According to PBE, Fe4NiMgO8 in R3m has a lattice constant a of 5.977 Å, a lattice constant c of 14.54 Å, a density of 4.812 g/cm³, a mean distance to the nearest neighbour of 1.954 Å, a shortest distance from O to its first shell of neighbours of 1.896 Å and a longest distance from O to its first shell of neighbours of 2.095 Å.
At the LDA level, Sr2ZrRuO6 in I4/m (-4.5% biaxial strain in the (001) plane) shows a spin polarisation near the Fermi level of -42.87 % and a largest spin moment on one atom of 0.877 μB.
At the r2SCAN level, Sr3Zr2RuO9 in P4/mmm shows a net moment of 0.14 μB per atom.
At the PBE level, Na4MgTe2Cl2 in I4/mmm (-2.25% uniaxial strain along [110], other dimensions held) (remark: without LO-TO splitting) shows a top optical phonon of 287 cm⁻¹.